DFT results

| Crystal | Theory | Remark | Result |
|---|---|---|---|
| Al adatom on a freestanding GaTe monolayer | HSE06 hybrid DFT | - | most stable charge state for EF at midgap 1 e; maximum stable charge state 1 e; most negative thermodynamically stable charge 0.00 e |
| Ti_Mo in free-standing monolayer Janus 2H-MoSSe | rev-vdW-DF2 | - | most stable charge state for EF at midgap -1 e |
| an adatom of Cl on free-standing monolayer GeSe (puckered) | dielectric-dependent range-separated hybrid r²SCAN | - | most stable charge state for EF at midgap -1 e; maximum stable charge state 1 e; most negative thermodynamically stable charge -1 e |
| Fe-for-B substitution in a suspended h-BN monolayer | HSE06 hybrid DFT | - | most stable charge state for EF at midgap 0.00 e; maximum stable charge state 0.00 e; most negative thermodynamically stable charge -1 e |
| Te on S's site in free-standing monolayer WSSe (Janus 2H) | r²SCAN+rVV10 | - | most stable charge state for EF at midgap 0.00 e |
| Ti-for-S substitution in a freestanding 1T-phase HfS2 monolayer | r²SCAN+rVV10 | a further charge may be stable | most stable charge state for EF at midgap 1 e |
| substitutional tantalum on the molybdenum sublattice of a suspended 2H-MoS2 monolayer at 2% compressive biaxial strain | HSE06 hybrid DFT | - | most stable charge state for EF at midgap -1 e; maximum stable charge state 0.00 e; most negative thermodynamically stable charge -1 e |
| substitutional phosphorus on the selenium sublattice of a suspended 2H-WSe2 monolayer at 2% compressive biaxial strain | r²SCAN+rVV10 | - | most stable charge state for EF at midgap -1 e |
| an adatom of Ni on free-standing monolayer WS2 (2H) under 2% biaxial tension | HSE06 hybrid DFT | - | most stable charge state for EF at midgap 0.00 e; maximum stable charge state 1 e; most negative thermodynamically stable charge 0.00 e |
| C on Se's site beside a vacancy of Se across the layer in free-standing monolayer 2H-MoSe2 | dielectric-dependent range-separated hybrid r²SCAN | - | most stable charge state for EF at midgap 0.00 e; maximum stable charge state 1 e; most negative thermodynamically stable charge -1 e |